Calculated properties

Task: estimate the r²SCAN result for a V(Pd)⁰ center in Ag2PdO2 (Immm) (35 atoms/cell).
Answer: mean outward displacement of first-shell atoms from the defect site 0.255 Å and largest atomic shift in the host crystal 0.278 Å

Task: estimate the GGA-PBEsol result for a V(Ba)⁰ center in BaSrZrNbO6 (F-43m) (40 atoms/cell).
Answer: mean outward displacement of first-shell atoms from the defect site 0.074 Å and largest atomic shift in the host crystal 0.075 Å